First-principles data

Y2SnC (space group P63/mmc), (10-10) surface, 12.4 Å film; HSE06 (remark: doubtful); vacuum work function: 3.4 eV
VMo6 (space group R-3m), (0001) surface, 18.8 Å film; r2SCAN; surface energy σ: 3.2 J/m²